First-principles data

Crystal; Symmetry; Case; Functional; Result
HfIr4Sn6; I-42m; 193Ir Mössbauer spectrum; DFT (r2SCAN); "quadrupole splitting (Ir) -0.85 mm/s; field gradient Vzz (Ir) -5.46 ×10²¹ V/m²; field gradient's asymmetry (Ir) 0.19"
Lu2Co7; R-3m; -; DFT (r2SCAN); "resistivity times mean free path along worst axis 16.8 ×10⁻¹⁶ Ω m²; spin polarisation of current 56 %"